First-principles data

Task: estimate the DD-PBE0 on HSE06 geometries result for Fe_Hf in monoclinic hafnium oxide [P2_1/c] (charge +2, spin 3, about C1 symmetry, nucleus: O with 1 Fe at 1.95 Å and 3 Hf at 2.24 to 2.64 Å, 1.95 Å from the atom with the most spin) (remark: a lower, rearranged state exists).
Answer: isotropic part of the ¹⁷O hyperfine tensor -6.57 MHz, ¹⁷O anisotropic hfi parameter (A∥ − a)/2 -3.24 MHz, ¹⁷O nuclear quadrupole coupling e²Qq/h -3.36 MHz and spin-up minus spin-down electron count in the atom's Voronoi cell 0.147 electrons

Q: What does PBEsol on HSE06 geometries give for the As_Si–N_O center in quartz (silica) [P3_221] (charge +1, spin 1/2, about C1 symmetry, nucleus: O with 1 Si at 1.67 Å and 1 As at 1.68 Å, 2.75 Å from the atom with the most spin)?
A: The isotropic part of the ¹⁷O hyperfine tensor is -7.59 MHz, the ¹⁷O anisotropic hfi parameter (A∥ − a)/2 is -6.79 MHz, the ¹⁷O nuclear quadrupole coupling e²Qq/h is -8.13 MHz and the spin-up minus spin-down electron count in the atom's Voronoi cell is 0.037 electrons.

Q: What does DD-PBE0 on HSE06 geometries give for P_Al in corundum (alumina) (charge -3, spin 1/2, about C1 symmetry, nucleus: O with 4 Al at 1.83 to 2.00 Å, 2.82 Å from the atom with the most spin) (remark: this charge is never the stable one)?
A: The isotropic part of the ¹⁷O hyperfine tensor is -55.5 MHz, the ¹⁷O anisotropic hfi parameter (A∥ − a)/2 is -6.41 MHz, the ¹⁷O nuclear quadrupole coupling e²Qq/h is 2.19 MHz and the spin-up minus spin-down electron count in the atom's Voronoi cell is 0.061 electrons.